Crystal; Functional; Shortest distance to an H atom at the most stable adsorption site [angstrom]; Vertical adatom height in the most favourable adsorption site, referenced to the clean surface's outermost atom [angstrom]; Bader partial charge at the energetically preferred site [e]; Absolute Hirshfeld spin moment of the adatom at its most stable site [Bohr magnetons]
a single Rh adatom on Ru(0001), with a full layer of H in fcc hollows; r2SCAN+rVV10; 1.75; 1.12; 0.05; 0.00